Calculated properties

HgMgSe2 [P3m1, No. 156]
functional: SevenNet-l3i5 (machine-learned potential)
frequency of the lowest Γ-point optical mode (negative values denote imaginary frequencies): 38.58 cm-1

BaBF4I [F-43m]
functional: DFT-PBE
frequency of the lowest Γ-point optical mode (negative values denote imaginary frequencies): 28.34 cm-1
average high-frequency dielectric constant: 2.819
direction-averaged n(0): 1.679
optical anisotropy Δn (ne − no): 0.000

TiN, under biaxial strain of +0.75% in the (001) plane
functional: GFN1-xTB (tight binding)
frequency of the lowest Γ-point optical mode (negative values denote imaginary frequencies): 269.8 cm-1

α-NiS [P63/mmc], +2.4% biaxial strain in the (0001) plane, other dimensions held
functional: DFT-PBEsol
frequency of the lowest Γ-point optical mode (negative values denote imaginary frequencies): 57.94 cm-1

CoMnV2As2 [R3m, No. 160], under biaxial strain of -4.5% in the (11-20) plane
functional: DFT-PBE
frequency of the lowest Γ-point optical mode (negative values denote imaginary frequencies): 137.2 cm-1

wurtzite AlN [P63mc], +1.5% biaxial strain in the (0001) plane, other dimensions held
functional: DFT-PBE
frequency of the lowest Γ-point optical mode (negative values denote imaginary frequencies): 240.4 cm-1
average high-frequency dielectric constant: 4.605
experiment: unstrained AlN (P63mc): electronic permittivity = 4.6

Ta5TiC6 [P-3m1, No. 164]
functional: PET-OMAD-S (machine-learned potential)
frequency of the lowest Γ-point optical mode (negative values denote imaginary frequencies): 70.74 cm-1

CoNi4Si10 [Immm]
functional: PET-OMat-S (machine-learned potential)
frequency of the lowest Γ-point optical mode (negative values denote imaginary frequencies): 86.31 cm-1